DFT results

According to HSE06@PBE, the (11-20) surface of PbSnSeTe (R3m) (8.7 Å film) has an electron affinity of 3.63 eV.
At the PBE level, CaSb2 (P21/m) shows a shortest distance between two atoms of 2.992 Å.
According to vdW-DF-C09, ZrTa4C5 (R-3m) (remark: doubtful: it includes the strain energy of another functional's geometry) has an energy of formation of -0.81 eV/atom.
At the SevenNet-l3i5 (machine-learned potential) level, ordered ZnTe0.25Se0.5S0.25 (P-42m, #111) shows a transverse speed of sound in a polycrystal of 2.021 km/s and an elastic Debye temperature of 233.6 K.